Computed values

Task: estimate the HSE06 result for the point defect F_i in CaF2 (Fm-3m, No. 225) (lowest-energy configuration for each charge state) (remark: the supercell may bias an open shell's anisotropy; not checked against measurements).
Answer: Fermi level above EV at which the stable charge state changes between 0 and -1, for a hydrostatic volume change of -1.5% 1.990 eV, Fermi level above EV at which the stable charge state changes between 0 and -1, for a hydrostatic volume change of +1.5% 1.958 eV, (0/-1) transition level above the valence band maximum under -2% biaxial (001) in-plane strain, for the lowest-energy orientation 1.932 eV, (0/-1) transition level above the valence band maximum under +2% biaxial (001) in-plane strain, for the lowest-energy orientation 1.826 eV, thermodynamic transition level (0/-1) relative to the valence band maximum, uniaxial stress along [110] giving -1% strain, energetically preferred orientation 1.986 eV and thermodynamic transition level (0/-1) relative to the valence band maximum, uniaxial stress along [110] giving +1% strain, energetically preferred orientation 1.969 eV

Q: What does PBEsol + Boltzmann transport with a constant mean free path give for Sc2Rh5GaB2 (P4/mbm) (r2SCAN structure) (remark: the same calculation in r2SCAN missed its lab check; so anisotropic that a polycrystal's value can lie far from the mean)?
A: The 1/(e·abs(mean RH)) at 295 K is 0.478 ×10²² cm⁻³ and the μH(295 K) per nm of mean free path is 4.56 cm²/Vs.

Q: What does LDA on r2SCAN+rVV10 geometries give for a free-standing α-Ga2O3(11-20) thin film (corundum, R-3c, 5 cation layers) (bare slab, Miller indices for a 5.0 × 5.0 × 13.4 Å cell) (remark: not checked against measurements)?
A: The surface energy γ (mean of both faces) is 1.76 J m-2, the energy relative to the bulk β (C2/m) phase is 418.5 meV per cation, the energy of the crystal that it was cut from relative to the bulk β (C2/m) phase is -6.1 meV per cation and the absolute difference in E_vac between the top and bottom surfaces is 0.01 eV.

Q: What does r2SCAN+rVV10 give for a free-standing (100) slab of antipolar orthorhombic (Pbca) Hf0.5Zr0.5O2 with 4 cation layers (indexing cell: 10.0 × 5.2 × 5.1 Å, cation order: alternating Hf/Zr planes, adsorbates: none) (remark: not checked against measurements)?
A: The effective coordination number (ECoN) of cation layer 1, counted from the surface (average of the two surfaces) is 5.4 and the effective coordination number (ECoN) of cation layer 2, counted from the surface (average of the two surfaces) is 6.8.

Q: What does r2SCAN+rVV10//rev-vdW-DF2 give for SiH2OCH3(ads) → CH3O(ads) + SiH2(ads) on TaSi2(10-12) with Si termination (remark: the same calculation in rev-vdW-DF2 missed its lab check; the surface itself rearranges)?
A: The activation energy from the adsorbed reactant is 0.20 eV.

Task: estimate the HSE06 ΔSCF on r2SCAN+rVV10 geometries result for a Hf atom (in C12H27HfO3; bonded to 3 O, and to 3 O of the surface) of the adsorbed product of the step O-H* + Hf(OtBu)4 → O-Hf(OtBu)3* + tBuOH on hydroxylated α-Al2O3(0001), with 15.3 bridging OH per nm² (coverage 0.73 per nm²) (remark: its lab check passed, but had no case like this; its calibration, in a metal, may not carry over; the product may have lower forms; less sure for a transition metal in a compound).
Answer: Hf 4f7/2 binding energy (referenced to the vacuum level of the adsorbate-free surface, calibrated to one measured line) 19.92 eV

Q: What does HSE06 on r2SCAN+rVV10 geometries give for m-Hf0.5Zr0.5O2 (space group P21/c) with substitutional La at 12.5% of cation sites and F at 6.25% of anion sites (cell and ions relaxed to zero stress, single Hf14Zr14La4O60F4 SQS cell) (remark: not checked against measurements)?
A: The E − E_Pca2_1 is -43.5 meV per formula unit.

Q: What does PBEsol give for a free-standing 0.8 nm thick (110) film of CoAl (Pm-3m) (4 atomic layers, with 8.9 Cl atoms/nm² adsorbed in an ordered layer on the top face) (remark: not checked against measurements; the adsorbed atoms are so close that they probably repel and overlap)?
A: The E_ads per Cl atom (vs. ½ Cl2, negative = exothermic, ZPE excluded) is -1.83 eV.

Task: estimate the ωB97M-V//r2SCAN+rVV10 result for the reaction La* + 3 F* + 2 H(Me2amd)(g) → La vacancy + LaF(Me2amd)2(g) + 2 HF(g) (Me2amd = N,N'-dimethylacetamidinate) at a top La atom (originally bonded to 9 F) on LaF3(0001) (1.33 nm² cell) (remark: r2SCAN+rVV10 missed its lab check on which materials etch).
Answer: energy change of the overall reaction per etched atom 7.43 eV

Q: What does rev-vdW-DF2 give for the (100) surface of Mo5Si3 (I4/mcm) (outer planes as cut: Mo2/Mo2/Si2/Mo2 at depths of 0.0/0.5/1.0/1.9 Å, axes: 9.7 × 9.7 × 4.9 Å) (remark: not checked against measurements)?
A: The surface energy γ (at mid-range chemical potentials) is 3.33 J m-2, the surface energy γ (Si-poor limit) is 3.30 J m-2 and the surface energy γ (Si-rich limit) is 3.37 J m-2.

Task: estimate the rev-vdW-DF2 result for the reaction H2O* + O* → 2 OH* on Si-terminated NbSi2(10-12).
Answer: O-H separation at the saddle point for the dissociating bond 1.14 Å, H-O bond length in the transition state (forming bond) 1.32 Å, magnitude of the imaginary frequency at the transition state in the rigid-slab approximation 347 cm^-1, net Bader charge of the adsorbate at the transition state -1.46 e and zero-point energy contribution to the forward activation barrier -0.07 eV

Task: estimate the r²SCAN result for interstitial Cl in amorphous InGaZnO4 of low density (4.75 g/cm³) (at a site where it rests at charge -1 as a chloride ion, with Cl bonded to Zn at 2.60 Å, In at 2.65 Å, Fermi level at the conduction band minimum, against ½Cl2) (remark: a learned potential made the glass; not checked against measurements; one site in one model).
Answer: formation energy of the defect in the -1 charge state -1.51 eV

Q: What does r²SCAN give for a regular N atom near the interface of nitrided SiO2 on the polar faces of 4H-SiC (1.1 Å into the amorphous SiO2 from interface 1, the Si face, (0001), of 4H-SiC against nitrided SiO2, total charge +1, reaction: H in a bond of the channel → H on the interface's N) (remark: one path at one site in one model; the products have a lower arrangement; not checked against measurements)?
A: The backward barrier is 1.22 eV and the energy of reaction (final minus initial state) is -0.75 eV.

Task: estimate the optB88-vdW//rev-vdW-DF2 result for the reaction MoCp(CO)2(NO)* → MoCp(CO)(NO)* + CO* on Mo(110) precovered with 1.1 (Cp) per nm² (surface cell area 1.75 nm²) (remark: the same calculation in rev-vdW-DF2 missed its lab check on clean surfaces' barriers; the barrier may be too high, as the path starts above the reactants' lowest state).
Answer: ETS relative to the gas-phase reactant -5.35 eV

Task: estimate the ωB97M-V/C-PCM//B3LYP-D4 with no outer waters result for the complex formation step NH2OH + [Ru(NH2OH)(H2O)5]³⁺ ⇌ [Ru(NH2OH)2(H2O)4]³⁺ + H2O in aqueous medium (ligand, in any protonation state: hydroxylamine) (remark: the same calculation in ωB97M-V/SMD missed its lab check).
Answer: binding constant expressed as log10 K at 25 °C 11.8

Q: What does rev-vdW-DF2 with spin-orbit coupling give for a stack of α-In2Se3-type Ga2Se3 (fourfold side up), α-In2Se3-type Ga2Se3 (fourfold side down) and α-In2Se3-type Ga2Se3 (fourfold side down) (bottom to top) in AcBbA BcCaB CaAbC stacking (sites lettered from the bottom, anions in capitals) (remark: not checked against measurements; rough, as the gap is nearly or fully closed)?
A: The atom-averaged electrostatic potential of layer 2 minus that of layer 1 (counting from the bottom) is 86.6 mV and the atom-averaged electrostatic potential of layer 3 minus that of layer 2 (counting from the bottom) is -804.4 mV.

Task: estimate the a collision-limit estimate on r2SCAN-D4//PBE0-D3(BJ) with Lindemann falloff result for the gas-phase reaction MoO2F → MoO2 + F (remark: not checked against measurements).
Answer: upper-limit log10 k (k in s⁻¹) at 300 °C with 100 Pa of N2 as bath gas -38.6

Q: What does rev-vdW-DF2//r2SCAN+rVV10 give for the reaction Ni* + 2 Cl* + 2 PEt3(g) → Ni vacancy + NiCl2(PEt3)2(g) at a top Ni atom (originally bonded to 5 Cl) on NiCl2 (10-14) surface (1.44 nm² surface cell) (remark: not checked against measurements; another spin state is close in energy; its electronic state is in doubt)?
A: The energy change of the overall reaction per etched atom is -0.87 eV.

Task: estimate the dielectric-dependent r2SCAN hybrid on r2SCAN geometries result for Pb on Si's site at the Lomer edge dislocation in Si (Fd-3m) (Burgers vector 1/2⟨110⟩, line along ⟨110⟩, glide plane (001), core structure: 5/7 ring, one defect per 15.4 Å of line) (remark: the same calculation in r2SCAN missed its lab check; the crystal between the cell's cores is strongly sheared).
Answer: dislocation binding energy of the defect with charge 0, positive if attractive 1.26 eV

Q: What does PBE0-D3(BJ) give for the gas-phase reaction SiMe3(vinyl) → SiHMe3 + C2H2 (remark: not checked against measurements)?
A: The one-step enthalpy of the transition state relative to the reactants at 298 K is 360.7 kJ mol⁻¹ and the entropy of activation at 298 K and 1 bar (one step) is 7 J/(mol K).

Q: What does r²SCAN give for P42/mnm SnO2 containing 8.6×10²⁰ W atoms/cm³ in place of 3.12% of the Sn atoms (neutral dopants on a regular lattice, r2SCAN cell of the dopant-free crystal, SOC off) (remark: not checked against measurements)?
A: The electron Fermi energy (EF − Ec) with the donors replaced by host atoms and their electrons compensated by jellium is 1.117 eV.

Task: estimate the r²SCAN result for Y2Ni2Ga (Immm, No. 71) (lattice parameters a < b < c).
Answer: lattice parameter a 4.172 Å, lattice parameter b 5.325 Å and unit cell dimension c 8.264 Å

Task: estimate the one-shot HSE06 on r2SCAN+rVV10 orbitals and geometries result for a free-standing (110) film of 4 cation layers cut from non-polar orthorhombic (Pbcn) HfO2 (indexed on a 4.9 × 5.7 × 5.2 Å cell, with 2 H2O taken up on each face per 39 Å² cell) (remark: not checked against measurements).
Answer: E − E_ref (ref.: bulk monoclinic P21/c with isolated H2O at 0 K) 62.6 meV per cation and polymorph energy of the bulk from which the slab was cut, measured from the monoclinic (P21/c) bulk 65.4 meV per cation

Q: What does r²SCAN give for interstitial Mo (Mo_i) diffusion in Ta4N3 (I4/mmm, No. 139) (ordered alloy)?
A: The Bader charge of Mo in the lowest-energy configuration is -0.21 e, the μ(Mo) in the lowest-energy state is 0.0 μ_B, the relaxation volume in the lowest-energy state is 19.1 Å^3, the d_min(Mo-N) in the lowest-energy configuration is 2.30 Å and the d_min(Mo-Ta) in the lowest-energy configuration is 2.36 Å.

Q: What does HSE06-D3(BJ)//r2SCAN+rVV10 with a CCSD(T) cluster correction give for the reaction GeH3* + H* → GeH2* + H2(g) (elimination from an adsorbed fragment; the group's H leaves with the other site's H) at neighbouring atoms of two dimers in one row (Ge-GeH3 and Ge-H) on Ge(001)-(2×1):H surface, apart from the reacting sites (2.56 nm² surface cell) (remark: not checked against measurements; no saddle was found)?
A: The forward reaction barrier, Ea,fwd is 2.36 eV.

Task: estimate the HSE06 result for an O atom (bonded to 2 Al at 1.72 to 1.93 Å and 1 In at 2.11 Å; 2.4 Å from the defect's centre; 0.9 Å into the amorphous Al2O3 from the interface) at an O vacancy (charge +2; 0.1 Å into the amorphous In3GaZn2O8 from the interface) in a stack of a-Al2O3-coated a-In3GaZn2O8 (remark: one small model of the interface; includes a wider rearrangement of the stack; atoms move off their sites).
Answer: ground-state intrinsic atomic orbital (IAO) charge on the oxygen atom -0.88 e

Q: What does ωB97X-D3(BJ) give for an intermediate complex in the ligand exchange MoOF4 + Al(CH3)2Cl → MoOClF3 + Al(CH3)2F in the gas phase (S = 0, new bonds formed and old bonds not yet broken)?
A: The entropy with respect to the infinitely separated reactants (298 K, 1 bar) is -176.6 J/(mol K) and the Hirshfeld fragment charge (first reactant) is -0.02 e.

Task: estimate the B2GP-PLYP-D3(BJ)//ωB97X-D3(BJ) result for gaseous Fe(C4H6)(CO)2 (name: (butadiene)dicarbonyliron) (remark: not checked against measurements; spin-contaminated).
Answer: vertical detachment energy (VDE) of the anion 2.17 eV

Q: What does rev-vdW-DF2 give for SiCl3F* ⟶ SiCl3* + F* at the Si-terminated (011) facet of RhSi (MnP structure type, lattice constants b < a < c) (remark: this method missed its lab check; further bonds break past the saddle)?
A: The activation energy from the adsorbed reactant is 0.86 eV and the ETS relative to the gas-phase reactant is 0.44 eV.

Q: What does r2SCAN ΔSCF on r2SCAN+rVV10 geometries give for an F atom (in F3Si; bonded to Si, and to Zr of the surface) of reacted SiF4 (split into F3Si (on O and Zr) and F (on Zr)) on pristine (-111) facet of m-ZrO2 (adsorbed at an areal density of 0.75/nm²) (remark: its lab check passed, but had no case like this; other products may be lower)?
A: The F 1s binding energy (referenced to the vacuum level of the adsorbate-free surface, calibrated to one measured line) is 692.87 eV.

Task: estimate the RPBE result for Rh(111) surface alloy with 25 at.% Ir in the outermost layer (remark: the added element's arrangement is assumed).
Answer: work function φ 5.07 eV

Q: What does r²SCAN give for the 4H polytype of SiC (P6₃mc) in which phosphorus occupies 1.56% of the carbon sites (7.6×10²⁰ dopants per cm³) (charge-neutral periodic doping, hexagonal site bonded to 4 silicon atoms, cell fixed to the undoped r2SCAN lattice, dopant site symmetry 3m, no spin-orbit interaction) (remark: the same calculation in HSE06 missed its lab check; another form is close in energy, and other methods may prefer it)?
A: The c-axis electron conductivity mass of the pristine host under equivalent rigid-band n-type doping is 0.556 m₀ and the conductivity effective mass perpendicular to c (pristine host, rigid-band model, same electron density) is 0.375 m₀.